amorphous InGaZnO4 generated with a cooling rate of 3 K/ps, Zn atom (bonded to 4 O; 2.74 Å from the defect) at an O vacancy holding two H (charge +2; as one H on metal and a hydroxyl; the missing O was bonded to 3 In and 1 Zn; nearest metals In at 2.1 Å, In at 2.1 Å, In at 2.6 Å, Zn at 2.7 Å and Ga at 3.2 Å)
functional: DFT (r2SCAN)
remark: not checked against measurements; a learned potential made the glass; without the cell's charged background, about 0.2 eV higher per unit of positive charge; with the core hole its sign may differ
ΔEB(Zn 1s, initial state) with respect to the pristine-film Zn average: 0.38 eV
initial-state Zn 1s core-level binding energy shift relative to the same atom in the defect-free structure: 0.36 eV

In-Ga-Zn oxide (amorphous, 2:1:1 metal atomic ratio), Zn atom (bonded to 5 O; to 4 O without the defect; 3.55 Å from the defect) at an O vacancy holding one H (charge -1; as H on metal; the missing O was bonded to 2 In and 2 Zn; nearest metals Zn at 1.5 Å, In at 2.1 Å, In at 2.2 Å, Zn at 2.4 Å and In at 3.4 Å)
functional: DFT (r2SCAN)
remark: not checked against measurements; a learned potential made the glass; it may ionize in a larger cell; metals trap two of the electrons, and in HSE06 such forms are almost never as stable as charge +1; without the cell's charged background, about 0.2 eV higher per unit of positive charge; with the core hole its sign may differ
ΔEB(Zn 1s, initial state) with respect to the pristine-film Zn average: 0.12 eV
initial-state Zn 1s core-level binding energy shift relative to the same atom in the defect-free structure: 0.25 eV

amorphous In-Zn oxide (In:Zn = 1:3), Zn atom (bonded to 4 O; 3.12 Å from the defect) at an O vacancy holding one H (charge -1; as H on metal; the missing O was bonded to 1 In and 3 Zn; nearest metals Zn at 2.0 Å, Zn at 2.1 Å, Zn at 2.4 Å, In at 2.5 Å and Zn at 3.1 Å)
functional: DFT (r2SCAN)
remark: not checked against measurements; a learned potential made the glass; it may ionize in a larger cell; metals trap two of the electrons, and in HSE06 such forms are almost never as stable as charge +1; includes a lasting rearrangement of the glass; without the cell's charged background, about 0.2 eV higher per unit of positive charge; with the core hole its sign may differ
ΔEB(Zn 1s, initial state) with respect to the pristine-film Zn average: 0.48 eV
initial-state Zn 1s core-level binding energy shift relative to the same atom in the defect-free structure: 0.07 eV

In-Ga-Zn oxide (amorphous, 1:1:2 metal atomic ratio), Zn atom (bonded to 4 O; 2.74 Å from the defect) at an O vacancy (charge +2; the missing O was bonded to 2 In and 2 Zn; nearest metals Zn at 2.1 Å, In at 2.1 Å, In at 2.5 Å, Zn at 2.7 Å and Zn at 3.3 Å)
functional: DFT (r2SCAN)
remark: not checked against measurements; a learned potential made the glass; without the cell's charged background, about 0.2 eV higher per unit of positive charge; with the core hole its sign may differ
ΔEB(Zn 1s, initial state) with respect to the pristine-film Zn average: 0.38 eV
initial-state Zn 1s core-level binding energy shift relative to the same atom in the defect-free structure: 0.36 eV

In-Ga-Zn oxide (amorphous, 1:1:4 metal atomic ratio), Zn atom (bonded to 4 O; 3.45 Å from the defect) at an O vacancy (charge 0; the missing O was bonded to 1 Ga and 3 Zn; nearest metals Zn at 1.5 Å, Ga at 1.6 Å, Zn at 2.2 Å, Zn at 2.6 Å and Zn at 2.8 Å)
functional: DFT (r2SCAN)
remark: not checked against measurements; a learned potential made the glass; includes a lasting rearrangement of the glass; with the core hole its sign may differ
ΔEB(Zn 1s, initial state) with respect to the pristine-film Zn average: 0.03 eV
initial-state Zn 1s core-level binding energy shift relative to the same atom in the defect-free structure: 0.21 eV

In-Ga-Zn oxide (amorphous, 1:3:6 metal atomic ratio), Zn atom (bonded to 4 O; 2.79 Å from the defect) at interstitial H (charge -1; as a hydroxyl; nearest metals Zn at 2.5 Å, Zn at 2.5 Å, Zn at 2.6 Å, Zn at 2.8 Å and Zn at 3.0 Å)
functional: DFT (r2SCAN)
remark: not checked against measurements; a learned potential made the glass; it may ionize in a larger cell; metals trap two of the electrons, and in HSE06 such forms are almost never as stable as charge +1; without the cell's charged background, about 0.2 eV higher per unit of positive charge; with the core hole its sign may differ
ΔEB(Zn 1s, initial state) with respect to the pristine-film Zn average: 0.16 eV
initial-state Zn 1s core-level binding energy shift relative to the same atom in the defect-free structure: 0.02 eV